crystal & system & theory & remark & stable charge state q for E$_{F}$ anywhere in the Si$_{0.5}$Ge$_{0.5}$ band gap [e] \\
\hline
Ge dangling bond backed by Si_2Ge, with added F, in the interface region of SiO$_{2}$ on a strain-relaxed Si$_{0.5}$Ge$_{0.5}$(001) substrate & at a depth of 1.4 Å in the Si$_{0.5}$Ge$_{0.5}$ from interface 1 & r2SCAN meta-GGA & one site in one model; shallow levels aren't counted; a lower structure may be missing & 0.00 \\